DFT results

monolayer MoTe2 on W(111)
functional: r2SCAN+rVV10 with HSE06 band edges
remark: this method failed a lab check: a barrier's change between two contacts, against spectra
barrier height ΦBn: 0.605 eV
barrier height ΦBp: 0.771 eV

P-AuBr(001) deposited on antiferroelectric PbZrO3(001)
functional: r2SCAN+rVV10 with HSE06 band edges
band offset VBM(AuBr) − VBM(PbZrO3): -0.226 eV
band offset CBM(AuBr) − CBM(PbZrO3): -1.26 eV

Hg0.375Zn0.5Cd0.125Te/Hg0.375Cd0.625Se0.5625Te0.4375 heterostructure, (001) orientation, at the in-plane lattice constant of CdTe
functional: HSE06 with spin–orbit coupling
band offset CBM(Hg0.375Cd0.625Se0.5625Te0.4375) − CBM(Hg0.375Zn0.5Cd0.125Te): -0.493 eV
band offset VBM(Hg0.375Zn0.5Cd0.125Te) − VBM(Hg0.375Cd0.625Se0.5625Te0.4375): 0.241 eV
theoretical band gap of Hg0.375Zn0.5Cd0.125Te: 0.668 eV
theoretical band gap of Hg0.375Cd0.625Se0.5625Te0.4375: 0.416 eV

monoclinic BiO2(100) on a CrVO4-type InVO4(011) substrate
functional: r2SCAN+rVV10
separation work: 0.342 J/m2
shortest interatomic distance across the interface: 2.57 Å
interface dipole (ID): -0.530 eV

cubic Li2S(110) on an orthorhombic LaGaO3(100) substrate
functional: r2SCAN+rVV10
separation work: 1.50 J/m2
shortest interatomic distance across the interface: 1.92 Å
interface dipole (ID): 0.334 eV

cubic PbF2(111) deposited on orthorhombic Ag2BaSnS4(100)
functional: r2SCAN+rVV10 with HSE06 band edges
band offset VBM(PbF2) − VBM(Ag2BaSnS4): -2.83 eV
band offset CBM(PbF2) − CBM(Ag2BaSnS4): 1.28 eV

cubic ZnS(110) on a chalcopyrite CaGeN2(110) substrate, coincidence cell 2
functional: r2SCAN+rVV10
separation work: 1.03 J/m2
shortest interatomic distance across the interface: 1.95 Å
interface dipole (ID): 2.09 eV

Cd9O2S7 (#115)
functional: r2SCAN+rVV10
theoretical bandgap energy: 0.4 eV

rhombohedral Fe2O3(10-11) on a monoclinic InTaO4(010) substrate
functional: r2SCAN+rVV10
separation work: 1.44 J/m2
shortest interatomic distance across the interface: 2.03 Å
interface dipole (ID): 0.508 eV

orthorhombic CaSnO3(010) on an orthorhombic CaTiO3(010) substrate
functional: r2SCAN+rVV10
separation work: 3.11 J/m2
shortest interatomic distance across the interface: 1.95 Å
interface dipole (ID): -2.35 eV

C5GeSi4 (#36)
functional: r2SCAN+rVV10
density: 3.84 g/cm^3
energy above the lowest-energy combination of other phases: 74 meV per atom
cohesive energy: 6.37 eV per atom

cubic BaSnO3(110) deposited on monoclinic ScNbO4(110)
functional: r2SCAN+rVV10 with HSE06 band edges
band offset VBM(BaSnO3) − VBM(ScNbO4): 0.206 eV
band offset CBM(BaSnO3) − CBM(ScNbO4): -2.35 eV

TiO2(100) (P4_2/mnm) deposited on hexagonal GaS(0001)
functional: r2SCAN+rVV10 with HSE06 band edges
band offset VBM(TiO2) − VBM(GaS): -2.05 eV
band offset CBM(TiO2) − CBM(GaS): -0.955 eV

hexagonal PbI2(0001) [4H polytype] deposited on monoclinic Ag2SiS3(10-1)
functional: r2SCAN+rVV10 with HSE06 band edges
band offset VBM(PbI2) − VBM(Ag2SiS3): -0.260 eV
band offset CBM(PbI2) − CBM(Ag2SiS3): -0.568 eV

HfSiO4(100)–Ag(111) interface
functional: r2SCAN+rVV10
separation between the metal and substrate slabs: 2.21 Å

cubic ZnTe(110) on a cubic HfO2(110) substrate
functional: r2SCAN+rVV10
separation work: 0.795 J/m2
shortest interatomic distance across the interface: 1.85 Å
interface dipole (ID): 1.45 eV